## MnVRh2 (P4/mmm)
DFT (PBEsol) results
remark: not the ground state
enthalpy of formation: -0.19 eV/atom

## Al$_{3}$Au$_{2}$PtZr$_{2}$Hf (Amm2), (001) biaxial strain, ε = -3%
optB88-vdW results
volume: 17.8 Å3/atom

## Co$_{3}$Ir$_{3}$Mo$_{2}$ (Pm)
DFT (PBEsol) results
density of electronic states g(E) within roughly 0.2 eV on either side of the Fermi level: 0.818 states/eV per atom
spin polarization near the Fermi level: 6.57 %
largest on-site spin moment: 0.597 Bohr magnetons

## TiPtS2Se2 (P-3m1)
r2SCAN+rVV10 results
elastic stiffness constant C$_{44}$: 13.48 GPa
Poisson's ratio (Voigt–Reuss–Hill average): 0.245

## AlAgMg$_{2}$Te$_{4}$ (I$\bar{4}$2m), (100) biaxial strain, ε = -1%
HSE06 hybrid DFT results
electron band mass: 0.17 mₑ

## Cd$_{5}$HgSe$_{3}$Te$_{3}$ (Pm)
r2SCAN-L results
enthalpy of formation: -0.52 eV/atom

## CoLa$_{2}$CaSrTe$_{2}$O$_{12}$ (R3)
r2SCAN meta-GGA results
remark: doubtful
electron band mass: 3.55 mₑ

## ordered Ga$_{0.5}$Al$_{0.5}$P$_{0.5}$As$_{0.5}$ (P3m1), (0001) biaxial strain, ε = +3%
GFN1-xTB (tight binding) results
strain energy E$_{s}$: 16.76 meV/atom
avg. in-plane stress (+ = tension): 3.823 GPa

## La5As4Sb (I4/mmm), +1.5% biaxial strain in the (001) plane
r2SCAN meta-GGA results
ε$_{zz}$ (z normal to the (001) plane): -0.457 %

## PdNiCo$_{2}$ (P4/nmm)
DFT-LDA results
aggregate compressional wave velocity V$_{P}$: 6.143 km/s
transverse acoustic velocity v$_{T}$ in polycrystalline form: 3.252 km/s
Debye temperature from elastic wave velocities: 484.0 K

## Pt$_{3}$W$_{2}$ (I4/mmm)
BEEF-vdW results
enthalpy of formation: -0.20 eV/atom

## HgLiKAs (R3m)
MACE-MPA-0 (machine-learned potential) results
enthalpy of formation: -0.36 eV/atom

## C$_{3}$H$_{12}$GaN (R3m), P = 2 GPa
HSE06+D3 results
remark: without LO-TO splitting
ω$_{max}$(Γ): 3160 cm⁻¹

## Al$_{4}$CuCo$_{3}$ (P2/m), uniaxial [001] strain of +3.6%
mBEEF results
volume: 12.0 Å3/atom

## CF$_{3}$I (Cmce)
HSE06+D3(BJ) results
calculated band-gap energy: 4.72 eV

## tetradymite-type Sb$_{2}$SeTe$_{2}$
r2SCAN+D3(BJ) results
enthalpy of formation: -0.20 eV/atom